1. (100) tetragonal BaPt₂Zn₄ surface (space group P4₂/mnm, #136), 11.8 Å film: r2SCAN+D3(BJ) electronic DOS in a window of about ±0.2 eV centered on the Fermi energy 0.339 states/eV per atom
2. Hf3RhCo2 (space group Cmmm): optPBE-vdW electronic DOS in a window of about ±0.2 eV centered on the Fermi energy 1.047 states/eV per atom
3. HfTaGe (space group I4/mmm), (001) surface, 14.6 Å film: DFT-PBEsol electronic DOS in a window of about ±0.2 eV centered on the Fermi energy 0.566 states/eV per atom
4. (110) monoclinic Ag₄Ge₂La₃Sn₂ surface (space group C2/m, #12), 6.5 Å film: HSEsol electronic DOS in a window of about ±0.2 eV centered on the Fermi energy 0.578 states/eV per atom
5. monoclinic CuNiS₄ (space group C2/c, #15), two-dimensional structure, 1 layer: r2SCAN+rVV10 (remark: doubtful: the average over energy may be far from the value at the Fermi level itself, and can even change the other way) electronic DOS in a window of about ±0.2 eV centered on the Fermi energy 0.511 states/eV per atom
6. (110) tetragonal AuHfIn surface (space group I4/mmm, #139), 9.5 Å film: HSE12 electronic DOS in a window of about ±0.2 eV centered on the Fermi energy 0.342 states/eV per atom
7. hexagonal hafnium mononitride (space group P6₃/mmc, #194): DFT-PBEsol electronic DOS in a window of about ±0.2 eV centered on the Fermi energy 0.256 states/eV per atom
8. trigonal CaSi₂SrZn₂ (space group P-3m1, #164): DFT-PBEsol electronic DOS in a window of about ±0.2 eV centered on the Fermi energy 0.245 states/eV per atom, G_VRH 43.95 GPa, E_VRH 104.9 GPa, stiffness matrix element C11 150.1 GPa, stiffness matrix element C12 26.54 GPa, stiffness matrix element C13 33.15 GPa